Computed values

crystal; symmetry; functional; hole mass (harmonic mean over directions) [m_e]; shear modulus (Hill average) [GPa]; Young's modulus (Hill average) [GPa]; elastic constant C11 [GPa]; elastic constant C12 [GPa]
PdCaAs2O6; R3, no. 146; DFT-r2SCAN; 6.145; 26.60; 71.28; 127.4; 61.18